Calculated properties

Formula, System, Theory, Remark, ⁷¹Ga NMR quadrupolar coupling parameter C_Q [MHz]
amorphous In-Ga-O with In:Ga = 1:5, "Ga atom (bonded to 5 O; to 4 O without the defect; 3.62 Å from the defect) at an O vacancy (charge +2; the missing O was bonded to 3 Ga; nearest metals Ga at 2.2 Å, Ga at 2.3 Å, Ga at 2.3 Å, Ga at 3.4 Å and In at 3.4 Å)", LAK on r²SCAN geometries, such values missed their lab check; a learned potential made the glass, -24.2
am-Ga2O3, "Ga atom (bonded to 5 O; 3.41 Å from the defect) at interstitial H (charge -1; as a hydroxyl; nearest metals Ga at 2.5 Å, Ga at 2.6 Å, Ga at 2.9 Å, Ga at 3.2 Å and Ga at 3.2 Å)", LAK on r²SCAN geometries, "such values missed their lab check; a learned potential made the glass; it may ionize in a larger cell; metals trap two of the electrons; the sign means little, as η is near 1", -11.8
amorphous Ga-Zn-O with Ga:Zn = 2:1, "Ga atom (bonded to 4 O at 1.83 to 1.85 Å), defect-free, quenched sample 8", r²SCAN with semicore states, such values missed their lab check; a learned potential made the glass, 11.5